{"formula": "ZB GaAs", "case": "Ir incorporated on the Ga sublattice, charge +2, atom: Ga with 4 As at 2.44 to 2.52 Å, 4.0 Å from the defect", "xc": "PBEsol ΔSCF on r2SCAN geometries", "remark": "such values missed their lab check, which had only other elements; one k-point can split like atoms by about 0.3 eV", "Ga 2p core-electron binding energy shift (ΔCEBE) relative to the pristine lattice [eV]": 0.32}